Simulation summary

| Compound | Symmetry | Theory | Atomic volume [Å3/atom] |
|---|---|---|---|
| GdOH | R-3m | DFT (r2SCAN) | 13.3 |